PBEsol gives the (110) intermetallic NiAg surface (Pm-3m, cubic) (12.7 Å thick) a surface energy of 1.45 J/m2. PBE gives a (11-20)-oriented surface of NaNbO3 (sodium niobium oxide) (R3c, rhombohedral) (5.4 Å thick) (remark: doubtful: it includes the strain energy of another functional's geometry) a surface energy of 0.73 J/m2. PBE predicts that the (110) intermetallic RuNiAl2 surface (P4/mmm, tetragonal) (4.2 Å thick) (remark: doubtful: it includes the strain energy of another functional's geometry) has a surface energy of 2.03 J/m2. MACE-MPA-0 (machine-learned potential) predicts that the (111) surface of fluorite-type CoSi2 (Fm-3m) (12.4 Å film) has a surface energy of 1.51 J/m2. rigid-ion Morse (force field) gives the (110) B1 ZnO surface (15.1 Å thick) a surface energy of 1.94 J/m2. LAK predicts that the (010) Bi3SbSeTe5 surface (Cm, monoclinic) (8.6 Å thick) (remark: doubtful: it includes the strain energy of another functional's geometry) has a surface energy of 0.24 J/m2. PBE predicts that a (11-20)-oriented surface of TaWN2 (tantalum tungsten nitride) (P-6m2, hexagonal) (4.4 Å thick) has a surface energy of 2.44 J/m2. PBEsol+U gives a (100)-oriented surface of CrSnO4 (chromium tin oxide) (Cmmm, orthorhombic) (6.5 Å thick) (remark: doubtful: it includes the strain energy of another functional's geometry) a surface energy of 1.07 J/m2. PET-MAD-S 1.6 (machine-learned potential) predicts that a (010)-oriented surface of CaV2O6 (calcium vanadium oxide) (C2/m, monoclinic) (3.7 Å thick) has a surface energy of 0.44 J/m2. PBE gives the (001) S surface (Pm-3m, cubic) (15.2 Å thick) (remark: doubtful: the cells may differ in a second way, such as a distortion that only some of them made, so their differences needn't come from the stated change) a surface energy of -0.06 J/m2. PET-OMat-S (machine-learned potential) gives the (110) intermetallic NbCo2Al surface (P4/mmm, tetragonal) (5.9 Å thick) a surface energy of 2.20 J/m2. PBEsol predicts that a (001)-oriented surface of AlTaO4 (aluminum tantalum oxide) (P2/c, monoclinic) (7.3 Å thick) has a surface energy of 1.71 J/m2. PBEsol predicts that the (111) vacancy-ordered double perovskite Cs2ZrI6 surface (6.7 Å thick) has a surface energy of 0.05 J/m2. PBE gives the (0001) Ru surface (10.7 Å thick) a surface energy of 2.65 J/m2. PBE predicts that the (11-20) surface of AuAg6 (R-3) (7.6 Å film) (remark: doubtful: it includes the strain energy of another functional's geometry) has a surface energy of 0.84 J/m2. PBEsol gives the (110) Heusler MnFe2Si surface (7.8 Å thick) (remark: doubtful) a surface energy of 2.69 J/m2. EAM (force field) gives the (11-20) surface of AuAg (P-6m2) (5.9 Å film) a surface energy of 1.11 J/m2. MACE-MPA-0 (machine-learned potential) gives the (001) beta-MoNi4 surface (7.0 Å thick) a surface energy of 2.80 J/m2. CHGNet 0.3.0 (machine-learned potential) predicts that the (001) alpha-PbO2-type SnO2 surface (Pbcn, orthorhombic) (10.5 Å thick) has a surface energy of 1.04 J/m2. LDA predicts that the (001) NbPS surface (Immm, orthorhombic) (17.8 Å thick) (remark: doubtful: it includes the strain energy of another functional's geometry) has a surface energy of 1.53 J/m2. PET-OMAD-S (machine-learned potential) gives a (100)-oriented surface of Na2CdSnTe4 (sodium cadmium tin telluride) (I-42m, tetragonal) (12.3 Å thick) a surface energy of 0.16 J/m2. PBE predicts that a (11-20)-oriented surface of InAl3N4 (indium aluminum nitride) (P3m1, trigonal) (4.8 Å thick) (remark: doubtful: it includes the strain energy of another functional's geometry) has a surface energy of 1.78 J/m2. LDA gives a (11-20)-oriented surface of InGaAlP3 (indium gallium aluminum phosphide) (P3m1, trigonal) (5.9 Å thick) (remark: doubtful: it includes the strain energy of another functional's geometry) a surface energy of 0.96 J/m2. AM05 predicts that a (101)-oriented surface of BaMn2As2 (barium manganese arsenide) (I4/mmm, tetragonal) (11.2 Å thick) (remark: not the ground state; doubtful: it includes the strain energy of another functional's geometry) has a surface energy of 1.01 J/m2.